## (100) 180° DW in polar Pca21-phase Zr0.75Hf0.25O2, with the tetragonal pattern kept and the polar layers shifted by half a cell, cations ordered with one Hf in each 12-atom cell
GGA-PBEsol results
remark: not checked against measurements
difference in polarization between the two sides of the wall, O staying in its cation tetrahedron: 108.9 μC/cm2

## (010) 180° DW in polar Pca21-phase ZrO2, with the tetragonal pattern reversed and the polar layers shifted by half a cell
GGA-PBEsol results
remark: not checked against measurements
difference in polarization between the two sides of the wall, O staying in its cation tetrahedron: 108.8 μC/cm2